Computed values

crystal	space group	system	functional	remark	highest optical phonon frequency at Γ [cm⁻¹]
Ba₂SnTiO₆	Fm3̄m	+2% isotropic strain within the (001) plane	PET-OMat-S+D3(BJ) (machine-learned potential)	without LO-TO splitting	711